[PBEsol] Au self-diffusion along the Σ5 (310)[001] symmetric tilt grain boundary in fcc Au (remark: the same calculation in r2SCAN missed its lab check): formation energy of the Au vacancy = 0.14 eV, formation energy of the Au self-interstitial = 0.90 eV